Calculated properties

- Mg4SiGe (space group P4/mmm): DFT-PBE ρ_calc 2.525 g/cm3, mean nearest-neighbour (NN) spacing 2.762 Å, average distance from Si to its 8 nearest neighbors 2.760 Å, average distance from Ge to its 8 nearest neighbors 2.770 Å
- Ge7 Sn5 (space group C2): DFT (LDA) theoretical energy separation between the highest filled and lowest empty states 0.000 eV
- Ga1 N1, slab cut parallel to the (110) plane, about 10 Å thick, with Sc for the outermost Ga: DFT-PBE theoretical band gap E_g 1.4 eV
- S3 Se1 Ta1 W1 (space group P3m1), neutral S antisite on the Ta site (next to 6 S), 36-atom cell: rVV10 N(E) within ~0.4 eV of E_F 0.282 states/eV per atom
- SnGe (space group F-43m), (110) surface, 4.3 Å film, hydrogen-capped: DFT-PBE theoretical band gap E_g 1.7 eV
- Ge1 Si1 Ti1 (space group Fdd2), (010) surface plane, 4.3 Å film: DFT-r2SCAN theoretical band gap E_g 0.0 eV
- Be1 Cd1 Hg1 Se3 (space group P3m1), (11-20) surface plane, 4.1 Å film: DFT-HSE06 EA 3.6 eV
- Co3 Ni1 (space group P4/mmm): DFT-PBEsol volume per atom 10 Å³/atom